DFT results

formula & symmetry & case & theory & remark & result \\
\hline
W$_5$Si$_3$ & I4/mcm & (101) surface & RPBE & - & E$_{ads}$(O) from RPBE -1.36 eV \\
Sr$_2$IrO$_5$ & Pnma & (001) surface & RPBE & relaxed again to a volume 8% larger than its try's & E$_{ads}$(O) from RPBE 2.50 eV; E$_{ads}$(Cl) from RPBE -0.05 eV; oxygen adsorption energy minus chlorine adsorption energy calculated with the RPBE functional 2.55 eV \\